First-principles data

tetragonal Al3BP4O16 [I-4] by r²SCAN → volume 13.7 Å3/atom
monoclinic Li4BeN2 [Cm] by r²SCAN → volume 8.5 Å3/atom